ordered ReSe1.5S0.5 (P-1) was studied in the study of doping limits (r²SCAN+rVV10, against HSE06's band edges), where its Fermi-level limit for hole doping, measured upward from the top of the valence band equals -0.09 eV and its depth of the n-type pinning level below the bottom of the conduction band equals -0.60 eV. Within the study of doping limits (r²SCAN, against HSE06's band edges), K2As3 (Fddd) is found to have a Fermi-level limit for hole doping, measured upward from the top of the valence band of -0.38 eV and a depth of the n-type pinning level below the bottom of the conduction band of -0.29 eV. Within the study of doping limits (r²SCAN, against HSE06's band edges), AlLaN2 (P21/c) is found to have a Fermi-level limit for hole doping, measured upward from the top of the valence band of 0.72 eV, a depth of the n-type pinning level below the bottom of the conduction band of 0.24 eV and a larger of the n-type and p-type doping limits of 0.72 eV. Within the study of doping limits (r²SCAN+rVV10, against HSE06's band edges), InRbSb (C2/m) is found to have a Fermi-level limit for hole doping, measured upward from the top of the valence band of -0.94 eV and a depth of the n-type pinning level below the bottom of the conduction band of -0.43 eV.